Q: What does AK13 give for TiIrCdAl (F-43m, cubic)?
A: The electron effective mass is 1.55 mₑ.

Task: estimate the PET-OMat-S (machine-learned potential) result for V4GaSiN2 (P-6m2).
Answer: VRH shear modulus G 106.3 GPa, VRH Young's modulus 266.7 GPa, elastic stiffness c11 290.0 GPa, elastic stiffness c12 95.40 GPa, elastic stiffness c13 137.6 GPa and elastic stiffness c33 316.1 GPa